Simulation summary

[PET-OMAD-S (machine-learned potential)] ordered CdS0.25Se0.5Te0.25 (Cm): mean atomic volume = 29 A^3/atom
[GGA-PBEsol] Ca6SnBiN2 (Fm-3m): mean density of states in a window of roughly ±0.2 eV centred on EF = 0.462 states/eV per atom, polycrystalline shear modulus in the Voigt-Reuss-Hill approximation = 44.49 GPa, E_VRH = 106.6 GPa, C11 = 114.1 GPa, C12 = 31.17 GPa, C44 = 46.62 GPa
[HSE06@PBE] MgZnO2 (Pmc21): calculated Eg = 3.9 eV; vs experiment: Mg0.5Zn0.5O (alloy): band gap = 4.5 eV (film, metastable solid solution)
[GGA-PBEsol] CrNb2CN2 (Immm): lattice parameter a = 3.064 Å, b lattice parameter = 4.282 Å, cell length c = 9.194 Å, D_calc = 7.649 g/cm^3, nearest-neighbor distance averaged over all atoms = 2.115 Å, distance from nitrogen to the closest atom in its first coordination shell = 2.100 Å